First-principles data

Task: estimate the r2SCAN meta-GGA result for D023 MnPd3 [I4/mmm] (remark: metallic, and in good metals electrons carry most of the heat).
Answer: electronic thermal conductivity by Wiedemann Franz at 300 K (PBEsol) 43 W/(m K), bulk over shear modulus 2.94, longitudinal sound speed 4.75 km/s, transverse sound speed 2.30 km/s, mean sound speed 2.58 km/s, Debye temperature 313 K and minimum lattice thermal conductivity 0.86 W/(m K)

Q: What does r2SCAN meta-GGA give for Zr₄N₅ [No. 87] (remark: metallic, and in good metals electrons carry most of the heat)?
A: The electronic thermal conductivity by Wiedemann Franz at 300 K (PBEsol) is 13 W/(m K), the bulk over shear modulus is 1.63, the longitudinal sound speed is 7.89 km/s, the transverse sound speed is 4.58 km/s, the mean sound speed is 5.09 km/s, the Debye temperature is 643 K and the minimum lattice thermal conductivity is 1.7 W/(m K).